Simulation summary

periclase (MgO), Na–Li defect pair (Na(Mg)–Li(Mg)), lowest-energy configuration for each charge state by HSE06 hybrid DFT (remark: the pair may not be bound; not checked against measurements) => change in formation energy at a hydrostatic volume change of -1.5% (charge -2, Fermi level at the valence band top) 116 meV, change in formation energy at a hydrostatic volume change of +1.5% (charge -2, Fermi level at the valence band top) -119 meV, change in formation energy at -2% biaxial strain in the (001) plane in the most favourable orientation (charge -2, Fermi level at the valence band top) 80 meV, change in formation energy at +2% biaxial strain in the (001) plane in the most favourable orientation (charge -2, Fermi level at the valence band top) -302 meV, change in formation energy at -1% strain under uniaxial stress along [110] in the most favourable orientation (charge -2, Fermi level at the valence band top) -18 meV, change in formation energy at +1% strain under uniaxial stress along [110] in the most favourable orientation (charge -2, Fermi level at the valence band top) -151 meV
H at an interstitial site in amorphous In-Hf oxide (In:Hf = 5:1 at. ratio), averaged over sites by DD-PBE0 (remark: a learned potential made the glass; not checked against measurements; leaves out levels buried in the valence band, so may be too shallow; some of its traps are shallow in r2SCAN, and may ionise in a larger cell) => filled Kohn-Sham defect level relative to the conduction band minimum (charge -1, as a hydroxyl beside two trapped electrons) -1.52 eV
Si3H8* on Ni/Si-terminated NiSi(111) bearing 1.3 pre-adsorbed N,N′-diisopropylacetamidinate (iPr-amd) ligands per nm², 1.54 nm² cell, iPr-amd: N,N'-diisopropylacetamidinate by r²SCAN+rVV10//rev-vdW-DF2 (remark: the same calculation in rev-vdW-DF2 missed its lab check on clean surfaces; an adsorbed state may be short-lived; only a state on top of the layer, and a chemisorbed one may have been missed; it may split as it lands) => adsorption energy (negative if bound) -0.50 eV
Si adatom on Ni/Si-terminated δ-Ni2Si(011), without reconstruction, thermodynamically most stable termination by RPBE (remark: the same calculation in r2SCAN missed its lab check on pure metals' adatoms; a lower path may exist; may depend on the cell's size; this ideal face wouldn't be stable in equilibrium) => migration barrier (along [100]) 0.63 eV, migration barrier (across [100]) 0.52 eV